DFT results

CaMgGe$_{2}$O$_{6}$ (C2/c), $\mathrm{Li_{Mg}}$, defect formation energy minimized over growth conditions
functional: r2SCAN with HSE06 band edges
defect formation energy E^f for a mid-gap Fermi level: 0.88 eV

silicon pyrophosphate (P6$_{3}$/m), vanadium-on-Si substitution, defect formation energy minimized over growth conditions
functional: r2SCAN with HSE06 band edges
defect formation energy E^f for a mid-gap Fermi level: 0.31 eV